The (100) surface of tetragonal Mg2HgZnSe4 (I-42m, No. 121) (11.9 Å thick) was studied in HSE, where its ionization energy equals 6.10 eV.
Within r2SCAN+D3(BJ)-ATM, the (100) surface of double perovskite Sr2CuOsO6 (10.7 Å thick) is found to have an ionization energy of 4.80 eV.
Within BLYP, the (10-11) surface of trigonal CdCo2F6 (P-31m, No. 162) (13.2 Å thick) is found to have an ionization energy of 5.24 eV.
Within GGA-PBEsol, the (110) surface of triclinic BaAs2Te2Se6 (P-1, No. 2) (13.0 Å thick) is found to have an ionization energy of 4.83 eV.
The (100) surface of orthorhombic CoTeO3 (Pnma, No. 62) (12.0 Å thick) was studied in r2SCAN+rVV10 (remark: not the ground state), where its ionization energy equals 6.12 eV.
The (11-20) surface of hexagonal SrHOCl (P6_3mc, No. 186) (8.2 Å thick) was studied in GGA-PBEsol, where its ionization energy equals 5.91 eV.
Within r²SCAN, the (101) surface of tetragonal MgLa2P2 (P4/mbm, No. 127) (10.6 Å thick) is found to have an ionization energy of 3.05 eV.
Within LDA, the (010) surface of monoclinic ZrO2 (C2/m, No. 12) (7.4 Å thick) is found to have an ionization energy of 6.60 eV.